Calculated properties

CaZnP [C2/m] / AM05 (remark: doubtful: it includes the strain energy of another functional's geometry) / formation energy -0.7 eV per atom
TaNb2W8 [C2/m], (110) surface, 9.3 Å film / r2SCAN+rVV10 / work function 4.0 eV
(010) Ag2HgSnS3Te surface [Cm], 4.1-Å-thick slab / DFT-PBEsol / ionization energy 5.9 eV
half-Heusler MnPtSn [F-43m] / DFT-HSE06 / computed band gap 0.0 eV